Zn5SeS4 (P3m1) | r2SCAN | mean electron mass: 0.20 m_e